DFT results

DFT (r2SCAN) gives C5MoV4 (space group No. 87) a density of 6.48 g/cm³, an energy above competing phases of 117 meV/atom, a cohesive energy of 6.64 eV/atom and a states at Fermi level of 0.55 per eV per atom.